gaseous Cu(acac)(NMe3), name: (acetylacetonato)(trimethylamine)copper by ωB97M-V//ωB97X-D3(BJ) -> change in cation energy upon geometry optimization from the neutral structure -0.49 eV
4H-silicon carbide, Pt interstitial, 4H polytype, charge -1, spin 1/2, about C1 symmetry by DD-PBE0 on HSE06 geometries -> net spin magnetization summed over all C sites 0.39 electrons, net spin magnetization summed over all Pt sites 0.00 electrons, net spin magnetization summed over all Si sites 0.61 electrons
amorphous indium-zinc oxide (2:1 In:Zn), In atom (neighbours O at 2.10, 2.20, 2.25, 2.27 and 2.42 Å; H at 1.80 Å; nearest metal In at 3.02 Å; 1.8 Å from the defect) at interstitial H (charge -1; as H on metal; nearest metals In at 1.8 Å, In at 1.9 Å, Zn at 2.9 Å, In at 3.0 Å and In at 3.2 Å) by LAK ΔSCF on r²SCAN geometries (remark: not checked against measurements; a learned potential made the glass; usually not the lowest form at this charge; without the cell's charged background, about 0.2 eV higher per unit of positive charge) -> In 3d BE shift vs. mean In BE of the defect-free film 0.21 eV
Sn(NMe2)4 adsorbed on Si(111), with one Cl on each top Si atom, coverage 0.87 per nm², intact by ωB97M-V//r²SCAN+rVV10 (remark: not checked against measurements) -> adsorption energy (negative if bound) -0.67 eV
regular Si-Si bond + F, near the SiO$_2$/Si$_{0.75}$Ge$_{0.25}$(001) interface (Si$_{0.75}$Ge$_{0.25}$ strained to Si), 1.6 Å into the Si0.75Ge0.25 from interface 1 by DFT (r2SCAN) (remark: one site in one model; not checked against measurements) -> energy change upon passivation, with atoms supplied by or released as F$_2$ molecules and the Fermi energy at the center of the Si$_{0.75}$Ge$_{0.25}$ bandgap (negative when exothermic) -3.03 eV, reaction energy for defect + HF → passivated defect + 1/2 H$_2$ (negative if exothermic), Fermi level at midgap of Si$_{0.75}$Ge$_{0.25}$ -0.21 eV
iridium monosilicide (IrSi) (space group No. 62), one P atom captured by the Si monovacancy by r²SCAN+rVV10 on rescaled r²SCAN geometries (remark: not checked against measurements; the lowest interstitial has a host atom off its site, which may take a high barrier to reach; in the undisturbed crystal it would dissolve less, bind to vacancies more strongly and perhaps move faster) -> log₁₀(N$_{vac}$/N$_{host}$) for a trapped P fraction of 0.5 at T = 100 °C -72.0, log₁₀(N$_{vac}$/N$_{host}$) for a trapped P fraction of 0.5 at T = 400 °C -39.8, log₁₀(N$_{vac}$/N$_{host}$) for a trapped P fraction of 0.5 at T = 800 °C -24.9
SiHOCH(CH$_3$)$_2$* → CH$_3$CH(CH$_3$)O* + SiH* on Si/Ti-terminated Ti$_5$Si$_3$(0001) by optB88-vdW//rev-vdW-DF2 (remark: not checked against measurements; the program warned about an electronic state) -> energy change of the surface reaction, each species adsorbed on its own -0.96 eV
Si$_3$H$_8$* dissociation into SiH$_3$SiHSiH$_3$* and H* on the Si-terminated (112) surface of tetragonal MoSi$_2$ with 8.1 preadsorbed Cl atoms per nm², 1.24 nm² cell by harmonic transition-state theory on RPBE//rev-vdW-DF2 (remark: the layer has a lower arrangement that the search missed; the surface itself rearranges; the layer rearranges into a higher form than its reference, and a lower one may exist; may include a further rebuilding of the surface) -> log10 of the reactive uptake coefficient at 300 °C, excluding site blocking by the layer -31.7
amorphous Ga-Zn oxide (Ga:Zn = 5:1), O atom (bonded to 2 Ga and 1 Zn; 2.68 Å from the defect) at an O vacancy holding one H (charge +1; as H on metal; the missing O was bonded to 2 Ga and 1 Zn; nearest metals Ga at 1.7 Å, Zn at 2.0 Å, Ga at 2.5 Å, Ga at 2.8 Å and Ga at 3.2 Å) by LAK on r²SCAN geometries (remark: such values missed their lab check; a learned potential made the glass) -> C_Q(¹⁷O) 5.37 MHz
an O vacancy near the interface of Al2O3 on As-terminated GaAs(001), 4.0 Å into the amorphous Al2O3 from interface 1, the upper As-terminated (001) face of GaAs against Al2O3, at a site bonded to 3 Al by hybrid DFT (HSE06) (remark: one site in one model; this method missed its lab check) -> isotropic HFCC (27Al) of the atom with the largest spin population, charge state +1 908.4 MHz
Lu-doped wurtzite GaN with Lu on 33.3% of cation sites, (0001) film at +2% biaxial strain, one quasi-random Ga32Lu16N48 cell by DFT (r2SCAN) (remark: the same calculation in HSE06 missed its lab check) -> computed electronic band gap (counting any defect levels) 2.12 eV
wurtzite GaN (space group P63mc), Li on Ga's site next to O on N's site, net spin 2 μB at charge +1 and 1 μB at charge 0 by DFT (r2SCAN) (remark: one charge would lose its carrier to a band; this method missed its lab check) -> (+/0) thermodynamic transition level above the valence band edge -0.10 eV, donor ionization energy (+/0) 2.46 eV
near-interface N vacancy complexed with 2 F atoms at Si$_2$N$_2$O/Si(001), 0.2 Å into the Si from interface 1 by HISS (remark: one site in one model; one charge is only metastable; includes a wider rearrangement of the stack; the same calculation in HSE06 missed its lab check) -> ε(+1/0) − E$_{VBM}$, Si 1.46 eV, ε(0/-1) − E$_{VBM}$, Si 1.81 eV
a regular Si-O bond near the interface of Si4O5N2 on Si(001), 1.4 Å into the amorphous Si4O5N2 from interface 1, total charge 0, reaction: among the atoms of Si-O + H2O, a step that breaks O-H and forms Si-O and O-H by r²SCAN+rVV10 (remark: one path at one site in one model; a more direct path may be much lower; not checked against measurements) -> activation barrier in the forward direction 1.93 eV, reverse barrier 1.03 eV
amorphous phase of In-Ga-Zn-O with 10:1:1 cation stoichiometry, O atom (bonded to 2 In and 1 Ga at 2.07 to 2.28 Å), defect-free, quenched sample 7 by r²SCAN with semicore states (remark: such values missed their lab check; a learned potential made the glass) -> C_Q(¹⁷O) -4.14 MHz
the reaction Si2H6* → 2 SiH3* on Si-terminated NbSi2(10-12) precovered with 3.9 N(CH3)2 per nm², 1.53 nm² cell by rev-vdW-DF2 (remark: this method missed its lab check on clean surfaces' barriers; the layer rearranges into a higher form than its reference, and a lower one may exist; an adsorbed state may be short-lived; an earlier saddle may be higher) -> barrier height from the adsorbed reactant to the transition state 0.15 eV